Computed values

Calculations on YTaN2 in P3m1 (P3m1 order with 25% unlike pairs) with SCAN+rVV10 (remark: doubtful: it includes the strain energy of another functional's geometry) yield an energy relative to the P63/mmc order of 209.0 meV/atom.